DFT results

When Ba2HoNbO6 (space group Fm-3m) is calculated with HISS, the calculated energy gap is 5.3 eV. We ran HSE06 on a (101̄1)-oriented surface of CoAs₂O₆ (space group P3̄1m, trigonal) (12.1 Å film) (remark: not the ground state) and found that its calculated energy gap is 3.8 eV. We ran rVV10 on a 2D sheet of Al₂Mg₂Se₅ (space group P3̄m1, trigonal) (1 layer) and found that its calculated energy gap is 1.4 eV. When KCuTe (space group P-6m2) is calculated with HSE06, the calculated energy gap is 1.5 eV.